DFT results

## HfNi2B4 (Immm)
DFT (r2SCAN) results
site moments (Ni): 0.15 μB

## Ti₂VO₅(OH) (No. 14)
r2SCAN+U results
site moments (V): 1.50 μB

## Ti₄Mn₃Co (No. 47)
DFT (r2SCAN) results
site moments (Co): 1.29 μB

## tetragonal tungsten bronze K₂CeTa₅O₁₅
r2SCAN+U results
site moments (Ce): 0.95 μB

## Sr₂Eu(AsO₄)₂ (No. 166)
DFT (r2SCAN) results
site moments (Eu): 6.82 μB

## Mn2(SO4)3 (C2/c)
r2SCAN+U results
site moments (Mn): 3.39 μB

## CsU(PO₄)₂ (No. 12)
r2SCAN+U results
site moments (U): 0.90 μB

## Heusler Ni₂FeAl
DFT (r2SCAN) results
site moments (Ni): 0.41 μB
site moments (Fe): 3.09 μB
site moments (Al): -0.03 μB

## CsSrNpCl₆ (No. 163)
r2SCAN+U results
site moments (Np): 3.70 μB

## Pu(PO4)F (Pnma)
r2SCAN+U results
site moments (Pu): 3.54 μB

## FeCo₅Pt₆ (No. 71)
DFT (r2SCAN) results
site moments (Fe): 3.37 μB

## Cs₂NaNpBr₆ (No. 225)
r2SCAN+rVV10 results
site moments (Np): 3.73 μB

## Y₆IrSn₂ (No. 189)
DFT (r2SCAN) results
site moments (Sn): -0.06 μB

## PaTl₂Po₃ (No. 12)
r2SCAN+rVV10 results
site moments (Pa): 1.05 μB

## Mg₃CrHf₂N₆ (No. 12)
DFT (r2SCAN) results
site moments (Cr): 2.06 μB

## Cu₆MnO₈ (No. 225)
r2SCAN+U results
site moments (Mn): 4.03 μB